DFT results

Calculations on Au adatom on free-standing monolayer MoSi2N4 with r2SCAN+rVV10 (remark: not checked against measurements) yield a binding energy of the free neutral atom to the sheet (positive if bound) of 0.60 eV.